Calculated properties

SiOₓ (amorphous, x = 1.75, cell formula Si₄₀O₇₀), reaction Si-Si + H2 → Si-H + H-Si of one molecule with one Si-Si bond, at one 2.37 Å bond picked for a low transition state and for a low product, with the attacked Si bonded to 3 O and 1 Si, and the leaving Si to 3 O and 1 Si at angles of 107°, 110° and 112° to the bond, with the molecule beside it, before it reacts by r²SCAN+rVV10 (remark: the glass is a bond-switching model) -> Si(attacked)–Si(leaving) distance 2.37 Å, d(Si–H) between the attacked atom and the attacking atom from the molecule 3.36 Å, H(attacking)–H(transferred) distance 0.75 Å, interatomic distance between the departing Si and the migrating H 4.09 Å